| formula | system | functional | remark | length of the F-Si bond to the substrate [Å] | vertical distance above the highest heavy atom of the adsorbate-free surface [Å] |
|---|---|---|---|---|---|
| bare Si(100) p(2×2) surface with tilted dimers | F atom (bonded to Si of the surface) of reacted BF3 (split into BF2 (on Si) and F (on Si)), adsorption density 0.85 nm⁻² | r²SCAN+rVV10 | other products may be lower | 1.61 | 1.2 |